{"compound": "NiPd3AgCuIn2", "space_group": "Pm", "method": "PBEsol", "unit-cell parameter a [angstrom]": 5.537, "unit-cell parameter b [angstrom]": 4.501, "unit cell dimension c [angstrom]": 5.587, "crystallographic density D_x [g cm⁻³]": 10.68, "mean NN distance [angstrom]": 2.687, "Ni–neighbour distance averaged over the 12 closest atoms [angstrom]": 2.769}